Simulation summary

CCSD(T)//ωB97X-D3(BJ) run on Cl-loss channel forming SnBr⁻ in DEA to gaseous SnClBr (remark: not checked against measurements) finished: thermochemical threshold energy at 0 K = 2.42 eV
ωB97M-V//ωB97X-D3(BJ) run on polar dissociation of an isolated BrNO molecule to NBr⁺ and O⁻ by electron impact (remark: not checked against measurements) finished: thermochemical threshold energy at 0 K = 14.44 eV
ωB97M-V//ωB97X-D3(BJ) run on gas-phase DI channel e⁻ + HfBr₄ → 2e⁻ + HfBr₃⁺ + Br (remark: not checked against measurements) finished: thermochemical threshold energy at 0 K = 12.05 eV
r2SCAN-D4//ωB97X-D3(BJ) run on gas-phase DI channel e⁻ + Ge(O)H → 2e⁻ + GeO⁺ + H (remark: not checked against measurements) finished: thermochemical threshold energy at 0 K = 11.73 eV